Computed values

In2GaAl2P3Sb2 (Cm, no. 8) was studied in PBEsol, where its formation energy per atom equals -0.24 eV per atom.